Simulation summary

When Y2S2Se (Immm) is calculated with HSE06 (remark: doubtful: it includes the strain energy of another functional's geometry), the ΔHf is -2.28 eV/atom.
We ran RPA@r²SCAN on SO2 (Aea2) and found that its ΔHf is -1.11 eV/atom.
We ran r2SCAN on Cd2Al3GaTe8 (C2) and found that its ΔHf is -0.55 eV/atom.
When normal spinel Fe2TiO4 is calculated with WC (remark: doubtful: it includes the strain energy of another functional's geometry), the ΔHf is -1.84 eV/atom. In the lab, it shows a formation enthalpy of -1501.2 kJ/mol, or -2.2227 eV/atom (spinel, 298 K).
When ordered In2S2Se0.5Te0.5 (C2/m) is calculated with LDA, the ΔHf is -0.24 eV/atom.
When SnPtS4 (C2/m) is calculated with vdW-DF2, the ΔHf is -0.52 eV/atom.
When MgPd3Cu2 (P-3m1) is calculated with PET-OMAD-S (machine-learned potential), the ΔHf is -0.35 eV/atom.
When Ga7As4Sb3 (R3) is calculated with PBEsol, the ΔHf is -0.22 eV/atom.